| compound | space group | system | theory | remark | formation energy per atom [eV/atom] |
|---|---|---|---|---|---|
| Ga2AlB2As5 | Cm | Cm order with 50% unlike pairs | MS1 | doubtful: it includes the strain energy of another functional's geometry | -0.17 |
| Ni2Ga2S5 (nickel gallium sulfide) | P6_3/mmc, no. 194 | - | r²SCAN+rVV10 | - | -0.64 |